Calculated properties

Task: estimate the HSE06 result for monoclinic BiNa2S4Y (space group #10).
Answer: computed Eg^dir 2.90 eV, computed fundamental gap including spin–orbit effects 2.22 eV and computed minimum vertical band gap in the presence of SOC 2.37 eV

Task: estimate the r²SCAN+rVV10 result for monoclinic Ba2S4Sn (space group #11).
Answer: computed Eg^dir 2.55 eV and computed fundamental gap including spin–orbit effects 2.54 eV